Computed values

- CsRbAg2PdTe3(001) slab (space group P2_1/m): RPBE (remark: on (001), next to Ag, Rb and Te) RPBE dissociative adsorption energy of O2 (adjacent fragments) -2.02 eV